Within HSE06 on r²SCAN geometries, an In atom (bonded to 5 O; 3.70 Å from the defect) at interstitial H (charge +1; as a hydroxyl; nearest metals Zn at 2.6 Å, Zn at 2.6 Å, In at 2.8 Å, In at 2.9 Å and Ga at 3.2 Å) in low-density amorphous structure of InGaZnO4 at 5.24 grams per cubic centimetre (remark: such values missed their lab check, which had only other elements; a learned potential made the glass) is found to have an indium-115 quadrupolar coupling C_Q of 317 MHz.

Within r²SCAN, an In atom (bonded to 6 O; 3.27 Å from the defect) at interstitial H (charge -1; as H on metal; nearest metals In at 1.7 Å, In at 3.1 Å, In at 3.3 Å, Ga at 3.6 Å and Zn at 3.7 Å) in In-Ga-Zn oxide (amorphous, 3:1:2 metal atomic ratio) (remark: such values missed their lab check, which had only other elements; a learned potential made the glass; usually not the lowest form at this charge) is found to have an indium-115 quadrupolar coupling C_Q of 259 MHz and an EFG asymmetry parameter η of 0.79.